Computed values

We ran transition-state theory on CCSD(T)//PBE0-D3(BJ) on the gas-phase reaction Co(MeCp)(chd) + NH3 → Co(NH2)(chd) + MeCpH (chd: 1,3-cyclohexadiene) (remark: not checked against measurements; the saddle lies below the separated products; a ground state's spin is unsure; a large T1 diagnostic; the products need a change of spin; the barrier from the reactants' complex may be much higher) and found that its base-10 logarithm of the per-molecule reaction rate in s⁻¹ at 200 °C and p(co-reactant) = 100 Pa is -20.9, its base-10 logarithm of the per-molecule reaction rate in s⁻¹ at 300 °C and p(co-reactant) = 100 Pa is -16.7 and its base-10 logarithm of the per-molecule reaction rate in s⁻¹ at 400 °C and p(co-reactant) = 100 Pa is -13.7.